InGaZnO4 (amorphous), Ga atom (with a share of the trapped electrons; neighbours O at 1.89, 1.90 and 1.91 Å; nearest metal Zn at 2.46 Å; 2.65 Å from the defect) at interstitial H (charge -1; as a hydroxyl; nearest metals In at 2.6 Å, Zn at 2.6 Å, Ga at 2.7 Å, In at 2.7 Å and In at 2.7 Å)
functional: r2SCAN
remark: such values missed their lab check; a learned potential made the glass; metals trap two of the electrons, and in HSE06 such forms are almost never as stable as charge +1
quadrupole coupling C_Q of ⁷¹Ga: -20.0 MHz
field-gradient asymmetry η: 0.49